ZrO<sub>2</sub>–Al<sub>2</sub>O<sub>3</sub>–La<sub>2</sub>O<sub>3</sub>–TiO<sub>2</sub> glass (48.6 mol% ZrO<sub>2</sub>, 17.6 mol% Al<sub>2</sub>O<sub>3</sub>, 17.6 mol% La<sub>2</sub>O<sub>3</sub>, 16.2 mol% TiO<sub>2</sub>) by r2SCAN with HSE06's shift (remark: a learned potential made the glass) => calculated E<sub>g</sub> (Tauc) 4.63 eV, refractive index at 633 nm 2.049
Ge<sub>26</sub>Si<sub>35</sub>S<sub>39</sub> glass (at.%) by r2SCAN with HSE06's shift (remark: a learned potential made the glass; this method failed a lab check: Tauc gap, between like materials) => calculated E<sub>g</sub> (Tauc) 1.24 eV
HfO<sub>2</sub>–MgO–Al<sub>2</sub>O<sub>3</sub>–SiO<sub>2</sub> glass (78.4 mol% HfO<sub>2</sub>, 13.4 mol% MgO, 3.1 mol% Al<sub>2</sub>O<sub>3</sub>, 5.2 mol% SiO<sub>2</sub>) by r2SCAN with HSE06's shift (remark: a learned potential made the glass) => calculated E<sub>g</sub> (Tauc) 5.57 eV, refractive index at 633 nm 1.998
Hf<sub>0.51</sub>Al<sub>0.23</sub>Sc<sub>0.18</sub>Zr<sub>0.08</sub>O<sub>0.84</sub>N<sub>0.64</sub> glass by r2SCAN with HSE06's shift (remark: a learned potential made the glass) => calculated E<sub>g</sub> (Tauc) 3.48 eV, refractive index at 633 nm 2.345
Hf<sub>0.4</sub>Si<sub>0.34</sub>Al<sub>0.26</sub>O<sub>0.75</sub>N<sub>0.75</sub> glass by r2SCAN with HSE06's shift (remark: a learned potential made the glass) => calculated E<sub>g</sub> (Tauc) 4.00 eV, refractive index at 633 nm 2.119
SnO<sub>2</sub>–HfO<sub>2</sub> glass (77 mol% SnO<sub>2</sub>, 23 mol% HfO<sub>2</sub>) by r2SCAN with HSE06's shift (remark: a learned potential made the glass) => calculated E<sub>g</sub> (Tauc) 2.76 eV, refractive index at 633 nm 2.078
amorphous Zr54Hf46 oxynitride with 25% N by r2SCAN with HSE06's shift (remark: a learned potential made the glass) => calculated E<sub>g</sub> (Tauc) 3.62 eV, refractive index at 633 nm 2.342
ZrO<sub>2</sub>–Y<sub>2</sub>O<sub>3</sub> glass (96.4 mol% ZrO<sub>2</sub>, 3.6 mol% Y<sub>2</sub>O<sub>3</sub>) by r2SCAN with HSE06's shift (remark: a learned potential made the glass) => calculated E<sub>g</sub> (Tauc) 5.10 eV, refractive index at 633 nm 2.194
Si<sub>25</sub>Se<sub>54</sub>S<sub>21</sub> glass (at.%) by r2SCAN with HSE06's shift (remark: a learned potential made the glass; this method failed a lab check: Tauc gap, between like materials) => calculated E<sub>g</sub> (Tauc) 2.09 eV
amorphous Sb38As6Se36Te20 by r2SCAN with HSE06's shift (remark: a learned potential made the glass; this method failed a lab check: Tauc gap, between like materials) => calculated E<sub>g</sub> (Tauc) 0.971 eV
ZrO<sub>2</sub>–Ta<sub>2</sub>O<sub>5</sub>–Lu<sub>2</sub>O<sub>3</sub> glass (69.3 mol% ZrO<sub>2</sub>, 26.1 mol% Ta<sub>2</sub>O<sub>5</sub>, 4.6 mol% Lu<sub>2</sub>O<sub>3</sub>) by r2SCAN with HSE06's shift (remark: a learned potential made the glass) => calculated E<sub>g</sub> (Tauc) 4.80 eV, refractive index at 633 nm 2.163
amorphous As21Ge20Ga14Se45 by r2SCAN with HSE06's shift (remark: a learned potential made the glass; this method failed a lab check: Tauc gap, between like materials) => calculated E<sub>g</sub> (Tauc) 1.12 eV
Al<sub>2</sub>O<sub>3</sub>–ZrO<sub>2</sub> glass (37 mol% Al<sub>2</sub>O<sub>3</sub>, 63 mol% ZrO<sub>2</sub>) by r2SCAN with HSE06's shift (remark: a learned potential made the glass) => calculated E<sub>g</sub> (Tauc) 5.41 eV, refractive index at 633 nm 1.966
amorphous Sb53As17Se30 by r2SCAN with HSE06's shift (remark: a learned potential made the glass; this method failed a lab check: Tauc gap, between like materials) => calculated E<sub>g</sub> (Tauc) 0.499 eV
SiO<sub>2</sub>–B<sub>2</sub>O<sub>3</sub> glass (70.1 mol% SiO<sub>2</sub>, 29.9 mol% B<sub>2</sub>O<sub>3</sub>) by r2SCAN with HSE06's shift (remark: a learned potential made the glass) => calculated E<sub>g</sub> (Tauc) 8.23 eV, refractive index at 633 nm 1.460
Al<sub>2</sub>O<sub>3</sub>–HfO<sub>2</sub>–TiO<sub>2</sub>–SiO<sub>2</sub> glass (39.9 mol% Al<sub>2</sub>O<sub>3</sub>, 21 mol% HfO<sub>2</sub>, 21 mol% TiO<sub>2</sub>, 18.2 mol% SiO<sub>2</sub>) by r2SCAN with HSE06's shift (remark: a learned potential made the glass) => calculated E<sub>g</sub> (Tauc) 4.40 eV, refractive index at 633 nm 1.822
SiO<sub>2</sub>–B<sub>2</sub>O<sub>3</sub>–Al<sub>2</sub>O<sub>3</sub>–TiO<sub>2</sub> glass (50.6 mol% SiO<sub>2</sub>, 20.1 mol% B<sub>2</sub>O<sub>3</sub>, 9.7 mol% Al<sub>2</sub>O<sub>3</sub>, 19.5 mol% TiO<sub>2</sub>) by r2SCAN with HSE06's shift (remark: a learned potential made the glass) => calculated E<sub>g</sub> (Tauc) 4.56 eV, refractive index at 633 nm 1.608
As<sub>13</sub>Sb<sub>34</sub>Se<sub>53</sub> glass (at.%) by r2SCAN with HSE06's shift (remark: a learned potential made the glass; this method failed a lab check: Tauc gap, between like materials) => calculated E<sub>g</sub> (Tauc) 1.25 eV
Ge<sub>49</sub>Te<sub>24</sub>Se<sub>27</sub> glass (at.%) by r2SCAN with HSE06's shift (remark: a learned potential made the glass; this method failed a lab check: Tauc gap, between like materials) => calculated E<sub>g</sub> (Tauc) 0.582 eV
SiO<sub>2</sub>–CaO glass (61 mol% SiO<sub>2</sub>, 39 mol% CaO) by r2SCAN with HSE06's shift (remark: a learned potential made the glass) => calculated E<sub>g</sub> (Tauc) 6.56 eV, refractive index at 633 nm 1.612
amorphous Ge23Te48Se29 by r2SCAN with HSE06's shift (remark: a learned potential made the glass; this method failed a lab check: Tauc gap, between like materials) => calculated E<sub>g</sub> (Tauc) 0.905 eV
ZrO<sub>2</sub>–La<sub>2</sub>O<sub>3</sub> glass (75 mol% ZrO<sub>2</sub>, 25 mol% La<sub>2</sub>O<sub>3</sub>) by r2SCAN with HSE06's shift (remark: a learned potential made the glass) => calculated E<sub>g</sub> (Tauc) 5.21 eV, refractive index at 633 nm 2.115
amorphous Al48Zr35La17 oxide by r2SCAN with HSE06's shift (remark: a learned potential made the glass) => calculated E<sub>g</sub> (Tauc) 5.43 eV, refractive index at 633 nm 1.954
Al<sub>2</sub>O<sub>3</sub>–SiO<sub>2</sub>–HfO<sub>2</sub> glass (26.6 mol% Al<sub>2</sub>O<sub>3</sub>, 48.1 mol% SiO<sub>2</sub>, 25.3 mol% HfO<sub>2</sub>) by r2SCAN with HSE06's shift (remark: a learned potential made the glass) => calculated E<sub>g</sub> (Tauc) 6.22 eV, refractive index at 633 nm 1.675